Simulation summary

Task: estimate the r2SCAN+rVV10 and r2SCAN result for Ba2CaSnTe4 in P2/m.
Answer: hole Frohlich coupling 2.12, hole polaron binding 35 meV, hole polaron mass 1.0 m_e and mean longitudinal polar phonon 16 meV

Q: What does DFT (r2SCAN) give for LiHSeO3 in P2_12_12_1?
A: The highest phonon frequency is 2968 cm-1, the highest longitudinal phonon frequency at gamma is 2968 cm-1, the mean phonon frequency is 589 cm-1, the Debye temperature of the mean phonon frequency is 1130 K, the widest phonon gap is 1503 cm-1 and the zero point energy is 109.5 meV/atom.

Task: estimate the DFT (r2SCAN) result for ZnGeAsP in Cc (remark: signs depend on the cell's orientation).
Answer: Pockels coefficient (r23) -3.16 pm/V, Pockels coefficient (r13) 3.15 pm/V, Pockels coefficient (r42) -3.06 pm/V, Pockels coefficient (r51) 3.04 pm/V, Pockels coefficient (r11) -0.63 pm/V and Pockels coefficient (r21) 0.25 pm/V

Task: estimate the DFT (r2SCAN) result for KZn(CO3)F in P-6c2 (remark: without LO-TO splitting).
Answer: highest zone-center phonon 1451 cm-1

Q: What does r2SCAN+rVV10 give for GeSb4S7 in P2_1/m?
A: The highest phonon frequency is 350 cm-1, the highest longitudinal phonon frequency at gamma is 350 cm-1, the mean phonon frequency is 171 cm-1, the Debye temperature of the mean phonon frequency is 328 K, the widest phonon gap is 0 cm-1 and the zero point energy is 31.8 meV/atom.

Q: What does r2SCAN + spin-orbit coupling give for holes in AlTaO4 in C2/m?
A: The highest power factor over relaxation time (300 K) is 13 ×10¹⁰ W/(m K² s), the highest power factor over relaxation time (600 K) is 24 ×10¹⁰ W/(m K² s) and the highest power factor over relaxation time (900 K) is 29 ×10¹⁰ W/(m K² s).

Task: estimate the r2SCAN + spin-orbit coupling result for Sn4Te3Se in Cmmm (remark: The undoped crystal's own electrons and holes change the coefficient by 10 μV/K or more up to 10¹⁹ per cm³ at 300 K, up to 10¹⁹ at 600 K and up to 10²⁰ at 900 K, and the second set's often at heavier doping and lower temperature too. Those values, of which some even have their sign reversed, hang on the overlap, and on giving electrons and holes the same relaxation time. r2SCAN can close a real gap. HSE06 gives these bands no gap).
Answer: undoped Seebeck coefficient (c, 300 K) -11 μV/K, undoped Seebeck coefficient (c, 600 K) 34 μV/K and undoped Seebeck coefficient (c, 900 K) 68 μV/K

Q: What does DFT (r2SCAN) give for MgHgS2 in P3m1 (absolute temperature 300 K)?
A: The median speed (heat carriers along the best direction) is 2.3 km/s and the median lifetime (heat carriers along the best direction) is 4.3 ps.

Task: estimate the r2SCAN+U result for Ni3(AsO4)2 in P-1 (at 600 K).
Answer: median free path (heat carriers) 6.1 nm, median speed (heat carriers) 3.2 km/s and median lifetime (heat carriers) 1.8 ps

Q: What does DFT (r2SCAN) give for FeGe in C2/m?
A: The rms displacement along one axis at 0 K (Fe) is 0.042 Å and the rms displacement along one axis at 0 K (Ge) is 0.042 Å.

Q: What does DFT (r2SCAN) give for NiPt3Si4 in P2_1/m?
A: The superconducting temperature at other mu star (0.10) is 0.35 K and the superconducting temperature at other mu star (0.16) is 0.00 K.

Task: estimate the r2SCAN + spin-orbit coupling result for holes in SbAsSe3 in P21/m (remark: The undoped crystal's own electrons and holes change the coefficient by 10 μV/K or more up to 10¹⁹ per cm³ at 600 K and up to 10²⁰ at 900 K, and the second set's often at heavier doping and lower temperature too. Those values, of which some even have their sign reversed, hang on the gap, and on giving electrons and holes the same relaxation time. r2SCAN usually makes a gap too narrow. HSE06 gives these bands a gap of 0.54 eV).
Answer: Seebeck coefficient at 900 K (doping 1e+18 per cm³) -41 μV/K, Seebeck coefficient at 900 K (doping 1e+19 per cm³) 12 μV/K, Seebeck coefficient at 900 K (doping 1e+20 per cm³) 246 μV/K and Seebeck coefficient at 900 K (doping 1e+21 per cm³) 130 μV/K

Task: estimate the r2SCAN+rVV10 result for Rb2SnSbH in P2_1/m (absolute temperature 300 K).
Answer: lattice thermal conductivity (a) 0.77 W/(m K), lattice thermal conductivity (b) 1.3 W/(m K) and lattice thermal conductivity (c) 0.89 W/(m K)

Q: What does HSE06 + spin-orbit coupling give for holes in Rb2(H3PO4)(SeO4) in Pc (remark: The holes are so heavy that they may hop rather than move in bands, which the calculation assumes)?
A: The Seebeck coefficient at 600 K (doping 1e+18 per cm³) is 792 μV/K, the Seebeck coefficient at 600 K (doping 1e+19 per cm³) is 593 μV/K, the Seebeck coefficient at 600 K (doping 1e+20 per cm³) is 395 μV/K and the Seebeck coefficient at 600 K (doping 1e+21 per cm³) is 195 μV/K.

Q: What does r2SCAN+U+rVV10 give for VN2F4 in P2/m?
A: The formation energy is -2.09 eV/atom.

Q: What does r2SCAN + spin-orbit coupling give for Rb2Se3 in Cmc2_1 (remark: The undoped crystal's own electrons and holes change the coefficient by 10 μV/K or more up to 10¹⁹ per cm³ at 900 K, and the second set's often at heavier doping and lower temperature too. Those values, of which some even have their sign reversed, hang on the gap, and on giving electrons and holes the same relaxation time. r2SCAN usually makes a gap too narrow. HSE06 gives these bands a gap of 1.55 eV)?
A: The undoped Seebeck coefficient with scattering by density of states (600 K) is -831 μV/K and the undoped Seebeck coefficient with scattering by density of states (900 K) is -571 μV/K.

Q: What does PBEsol + spin-orbit coupling give for TiIrGa in P-62m?
A: The plasma energy is 1.6 eV, the root mean square Fermi speed is 0.21 ×10⁶ m/s, the states of both spins at Fermi level is 0.29 per eV per atom, the electron phonon coupling lambda is 0.20, the transport electron phonon coupling is 0.21 and the phonon energy below which half of the transport coupling lies is 19 meV.

Task: estimate the r2SCAN + spin-orbit coupling result for InSbO4 in P21/c.
Answer: undoped Seebeck coefficient (900 K) -790 μV/K

Q: What does DFT (r2SCAN) give for NiInCr4S8 in F-43m?
A: The energy above hull is 0.0 meV/atom, the cohesive energy is 4.14 eV/atom and the density is 4.19 g/cm³.

Q: What does DFT (r2SCAN) give for Li2CaGeO4 in I-42m (remark: signs depend on the cell's orientation)?
A: The electrons' part of the Pockels coefficient (r63) is 0.32 pm/V and the electrons' part of the Pockels coefficient (r41) is 0.31 pm/V.

Q: What does r2SCAN+U give for MnTiGeO6 in P42nm?
A: The rms displacement at 298 K (O, c) is 0.059 Å and the rms displacement at 298 K (O, perpendicular to c) is 0.069 Å.

Q: What does DFT (r2SCAN) give for Ba4InNbO8 in Cmmm?
A: The vibrational free energy (50 K) is 48 meV/atom, the vibrational free energy (100 K) is 45 meV/atom, the vibrational free energy (200 K) is 30 meV/atom, the vibrational free energy (298 K) is 6 meV/atom, the vibrational free energy (600 K) is -107 meV/atom and the vibrational free energy (1000 K) is -315 meV/atom.

Task: estimate the DFT (r2SCAN) result for Y3AgGeS7 in P6_3 (absolute temperature 300 K).
Answer: lattice thermal conductivity within one 100 nm grain (a) 0.92 W/(m K), lattice thermal conductivity within one 100 nm grain (b) 0.92 W/(m K) and lattice thermal conductivity within one 100 nm grain (c) 1.7 W/(m K)

Task: estimate the r2SCAN+U result for Ba2CoGe2O7 in P-421m (at 300 K).
Answer: lattice thermal conductivity (a) 2.3 W/(m K), lattice thermal conductivity (b) 2.3 W/(m K) and lattice thermal conductivity (c) 1.9 W/(m K)